Q: What does LAK on r2SCAN geometries give for an O atom (bonded to 1 In, 1 Ga and 1 Zn; 2.66 Å from the defect) at an O vacancy (charge 0; the missing O was bonded to 2 Ga and 1 Zn; nearest metals Ga at 1.5 Å, Ga at 1.8 Å, Ga at 3.2 Å, Zn at 3.3 Å and Zn at 3.4 Å) in amorphous multicomponent oxide with In, Ga and Zn cations in a mole ratio of 1:1:2 (remark: such values missed their lab check; a learned potential made the glass; includes a lasting rearrangement of the glass)?
A: The ¹⁷O quadrupolar coupling constant C_Q is -4.64 MHz.

Task: estimate the rev-vdW-DF2 with HSE06 band edges result for an Ar interstitial in monoclinic zirconia (Δμi = 0 for all elements, relative to the elemental phases) (remark: a lower state may be missing; not checked against measurements).
Answer: formation energy (EF = Eg/2) 5.89 eV and most stable charge state with the Fermi level at midgap 0.00 e

Q: What does HSE06-D3(BJ)//r2SCAN+rVV10 with a CCSD(T) cluster correction give for the etch step (*O)SiF3 + HCOOH(g) → *OH + SiF3(OCHO)(g) (HCOOH breaking the last Si-O back bond; once the site has reacted with 2 HF) on amorphous SiO2 surface with a coverage of 4.1 OH/nm² (at the Si atom initially coordinated to three F at 1.56, 1.57 and 1.57 Å and one O at 1.60 Å, breaking the 1.60 Å bond, 1.45 nm² supercell) (remark: r2SCAN+rVV10 missed its lab check on barriers; a higher saddle may lie on the way; one patch of a glass that a learned potential made; one site of one small amorphous model; the saddle covers only a later part of the step; the surface is metastable, as it has a lower form)?
A: The ΔE‡ relative to the adsorbed reactants is 0.99 eV and the barrier height relative to the separated reactants is 0.41 eV.

Task: estimate the ωB97M-V//r2SCAN+rVV10 result for the reaction Ge-H* + BCl3 → Ge-Cl* + BHCl2 on Si0.5Ge0.5(100)-(2×1) with the dangling bond of each dimer atom saturated by one H (A = 1.22 nm² per cell) (remark: not checked against measurements; one random arrangement of the alloy).
Answer: reaction energy from the separated reactants to the adsorbed products -0.43 eV, ΔEr for non-interacting reactants going to non-interacting products -0.08 eV and energy cost of desorbing the volatile by-product 0.35 eV

Task: estimate the TASK on r2SCAN+rVV10 geometries result for a zero-bias MIM junction of FE Hf0.5Zr0.5O2(001) (Pca2_1) with W(110) on both sides (t = 8 cation layers, ordered alloy, bcc W strained to film, monodomain, abrupt interfaces, P = 0 for cubic fluorite, +1/2 H per outermost cation at top interface, P down (away from top)) (remark: the same calculation in HSE06 missed its lab check).
Answer: electron SBH at the interface on the tail side of the polarization vector 2.18 eV, n-type Schottky barrier with polarisation pointing towards the interface 2.28 eV, hole Schottky barrier height with polarization pointing away from the interface 3.16 eV and Schottky barrier for holes ΦBp (P toward the contact) 3.07 eV

Task: estimate the r2SCAN+rVV10 result for an unsupported (001) slab of rutile TiO2 (space group P42/mnm) containing 10 cation layers ((2×2) cell, 12 H2O(ads)/84 Å² on each side) (remark: not checked against measurements; some molecules are loosely bound and turn easily; sensitive to the arrangement of H).
Answer: average bond length in cation layer 1 from the surface with the higher vacuum level 1.936 angstrom, average bond length in cation layer 2 from the surface with the higher vacuum level 1.947 angstrom, average bond length in cation layer 3 from the surface with the higher vacuum level 1.952 angstrom, average bond length in cation layer 4 from the surface with the higher vacuum level 1.952 angstrom, average bond length in cation layer 5 from the surface with the higher vacuum level 1.953 angstrom and average bond length in cation layer 6 from the surface with the higher vacuum level 1.953 angstrom

Q: What does r2SCAN on r2SCAN+rVV10 geometries give for a C atom (in C5H13O2Si; bonded to 3 H and O; one of 2 alike) of the adsorbed product of the step Si-H* + Si(nPr)(OMe)3 → Si-Si(nPr)(OMe)2* + MeOH on hydrogen-passivated Si(100)-2×1 surface with a single H on every dimer atom (coverage 0.85 × 10¹⁴ cm⁻²) (remark: the product may have lower forms)?
A: The ground-state Bader charge of C is 0.48 e, the Q_Bader of C (final state, incl. core-hole charge) is -0.58 e, the number of electrons gained by the adsorbate on core-hole formation from Bader analysis, which overestimates the charge transfer is 0.34 and the spread of initial-state C 1s binding-energy shifts over like sites (maximum minus minimum) is 0.05 eV.

Task: estimate the DFT (r2SCAN) result for interstitial H near the interface of amorphous Al2O3 on bixbyite In2O3(001) (7.3 Å into the bixbyite In2O3 from interface 1, bonded to 1 O at charge +1, bonded to 2 In at charge -1) (remark: one site in one model; its depth differs with its charge; the same calculation in HSE06 missed its lab check).
Answer: Hubbard U of the defect level, U_eff, with q = 0 as the middle charge state -2.81 eV

Q: What does RPBE//rev-vdW-DF2 give for the reaction hfac* + O* → CF3C(O)CC(CF3)O* + OH* on Rh(211) (hfac: hexafluoroacetylacetonate) (remark: the barrier may be too low, as DFT didn't follow the whole path)?
A: The E_act vs. separately adsorbed reactants is 0.92 eV.

Task: estimate the RPBE on PBEsol geometries result for Ta-site Ti impurity at the screw dislocation (b = 1/2⟨111⟩) in tantalum (Im-3m, cubic) (dislocation with b = 1/2⟨111⟩ lying along ⟨111⟩, defect–image distance 8.5 Å along the line) (remark: the same calculation in r2SCAN missed its lab check).
Answer: binding energy to the dislocation (positive = attractive) 0.15 eV

Task: estimate the ωB97M-V/SMD//B3LYP-D4 result for the aqueous cleavage of the Si-O bond of Si(OH)2-O in the ring Si(OH)2O(SiH2O)3 (a cluster model of SiO2) by acid hydrolysis with H3O⁺ (1 M etchant, 3 more waters treated explicitly, associative channel) (remark: this method missed its lab check; probably too high, as the hydronium must stay beside the bond).
Answer: electronic energy of the exit-channel complex relative to the separated-reactant asymptote -17.3 kJ/mol

Q: What does r2SCAN+rVV10 + spin-orbit coupling give for an adatom of Mo on free-standing monolayer MoS2 (2H) under 2% biaxial tension (remark: the same atoms are lower as another defect; such values missed their lab check)?
A: The charge-state transition level (+/0) referenced to the VBM is 0.81 eV, the charge-state transition level (+/0) under the CBM is 0.48 eV, the ε(+1/0) − E_vac is -5.20 eV, the charge-state transition level (0/−) referenced to the VBM is 1.31 eV, the charge-state transition level (0/−) under the CBM is -0.02 eV and the ε(0/-1) − E_vac is -4.70 eV.

Task: estimate the hybrid DFT (HSE06) result for an adatom of Cl on free-standing monolayer phosphorene.
Answer: stable charge state at midgap Fermi level 0.00 e, stable charge state, max. 1 e and most negative stable charge state -1 e

Task: estimate the r2SCAN with semicore states result for an O atom (bonded to 2 In, 1 Ga and 1 Zn at 1.96 to 2.40 Å) in InGaZnO4 (amorphous) (quenched, defect-free, sample ID 6) (remark: such values missed their lab check; a learned potential made the glass).
Answer: ¹⁷O quadrupolar coupling constant C_Q 2.86 MHz

Q: What does r2SCAN on r2SCAN+rVV10 geometries give for intact adsorbed trisilylamine on Ru(0001) with a quarter monolayer of atomic oxygen adsorbed at hcp hollows in a (2×2) arrangement (coverage 0.99 × 10¹⁴ cm⁻²) (remark: at best metastable, as a reacted form is lower)?
A: The work function Φ of the adsorbate/substrate system is 4.41 eV.

Task: estimate the transition-state theory on r2SCAN+rVV10 (no better than guessing on published processes) result for the initial uptake of (ethylcyclopentadienyl)(pyrrolyl)ruthenium after the inhibitor bis(dimethylamino)dimethylsilane (100 Pa; a layer with a one-molecule gap in each cell wherever it stays, which leaves SiOCH with none) on bare Ru(0001) versus methylated amorphous SiO2 (SiOCH model) with 2.8 Si-CH3 per nm² and 1.4 OH per nm² (precursor partial pressure 10 Pa) (remark: this method missed its lab check on sticking probabilities; first steps on ideal surfaces, not a film's selectivity; one patch of a glass that a learned potential made; the slab may have a lower form; this approach missed its lab check on selectivity; uptake on Ru(0001) is rough).
Answer: log10 of the uptake selectivity for Ru(0001) over SiOCH (ratio of rates) at 150 °C 13.9 and log10 of the uptake selectivity for Ru(0001) over SiOCH (ratio of rates) at 350 °C 6.3

Q: What does r2SCAN-D4//ωB97X-D3(BJ) give for the gas-phase oxidative addition Ru(C2H5)Cp(CO) + H2 → RuH2(C2H5)Cp(CO) (remark: the same calculation in ωB97M-V missed its lab check on activation energies; part of the path wasn't followed, so the barrier may be higher; a lower saddle may exist; one step's saddle wasn't found in DFT)?
A: The singlet TS enthalpy at 298 K with respect to the isolated reactants (step 1 of 2) is 54.9 kJ/mol.

Q: What does DFT (r2SCAN) give for hcp magnesium (r2SCAN lattice parameters and atomic positions)?
A: The Fermi velocity averaged over the Fermi surface is 11.6 ×10⁵ m/s.

Task: estimate the hybrid DFT (HSE06) result for the H-vacancy pair (H_i–V_As) in CuAu-I ordered In0.5Ga0.5As (P-4m2, tetragonal) (ordered phase of the alloy, minimum-energy defect configuration at each q) (remark: not checked against measurements).
Answer: lowest principal value of the force dipole tensor at defect charge q = 0 (positive when it dilates the crystal) -13.2 eV, second-largest principal component of the elastic dipole tensor for charge state 0 (positive if the defect expands the lattice) -2.1 eV and largest eigenvalue of the defect force-dipole tensor at charge 0 (positive when the defect expands the lattice) 4.4 eV

Q: What does HSE06 on r2SCAN geometries give for an In atom (bonded to 6 O; 3.83 Å from the defect) at interstitial H (charge -1; as a hydroxyl; nearest metals Zn at 2.7 Å, Ga at 2.7 Å, Zn at 2.7 Å, In at 2.8 Å and In at 3.0 Å) in amorphous multicomponent oxide with In, Ga and Zn cations in a mole ratio of 4:2:3 (remark: such values missed their lab check, which had only other elements; a learned potential made the glass; metals trap two of the electrons, and in HSE06 such forms are almost never as stable as charge +1; includes a lasting rearrangement of the glass)?
A: The ¹¹⁵In quadrupolar coupling constant C_Q is 103 MHz.

Task: estimate the ωB97M-V//PBE0-D3(BJ) result for the gas-phase reaction BF(OH)2 → BF(OH) + OH (remark: not checked against measurements).
Answer: reaction enthalpy for bond cleavage at 298 K 622.9 kJ/mol, Gibbs free energy change of the reaction at 298 K and 1 bar 574 kJ/mol, Gibbs free energy change of the reaction at 500 K and 1 bar 541 kJ/mol and Gibbs free energy change of the reaction at 700 K and 1 bar 508 kJ/mol

Q: What does r2SCAN with half a core hole give for an O atom (of a hydroxyl; neighbours In at 2.14 Å (which has 5 O), In at 2.25 Å (6 O); H at 0.989 Å; 0.99 Å from the defect) at interstitial H (charge +1; as a hydroxyl; nearest metals In at 2.7 Å, In at 2.7 Å, In at 2.8 Å, In at 3.1 Å and In at 3.3 Å) in amorphous In2O3 (remark: such values missed their lab check; a learned potential made the glass; includes a lasting rearrangement of the glass)?
A: The O K-edge absorption onset shift relative to the same atom without the defect is 2.02 eV and the O K-edge XAS centroid shift vs. the same atom in the defect-free structure is 1.72 eV.

Task: estimate the HSE06 on r2SCAN+rVV10 geometries result for a 5-layer stack of BN in Ab Bc Cb Ac Ca stacking (sites lettered from the bottom, anions in capitals) (remark: not checked against measurements).
Answer: E_CBM(M) − E_vac (top side) -1.158 eV, projected weight of the lowest-energy conduction band state on layer 1 from the bottom 9 %, projected weight of the lowest-energy conduction band state on layer 2 from the bottom 36 %, projected weight of the lowest-energy conduction band state on layer 3 from the bottom 38 %, projected weight of the lowest-energy conduction band state on layer 4 from the bottom 15 % and projected weight of the lowest-energy conduction band state on layer 5 from the bottom 3 %

Task: estimate the DFT (r2SCAN) result for RuAl (Pm-3m) (in tension along [110], other stresses relaxed) (remark: run without spin, though a magnetic state lies lower at the highest stress; past the first instability in r2SCAN).
Answer: elastic strain energy per atom under a tensile strain of 17.5% 283.6 meV atom⁻¹, elastic strain energy per atom under a tensile strain of 20% 353.7 meV atom⁻¹, elastic strain energy per atom under a tensile strain of 22.5% 426.6 meV atom⁻¹, elastic strain energy per atom under a tensile strain of 25% 500.9 meV atom⁻¹, elastic strain energy per atom under a tensile strain of 27.5% 575.4 meV atom⁻¹ and elastic strain energy per atom under a tensile strain of 30% 649.3 meV atom⁻¹